Simulation summary

## P2V (space group C2/m)
DFT-r2SCAN results
mean V-site bond distance (CN = 11): 2.603 Å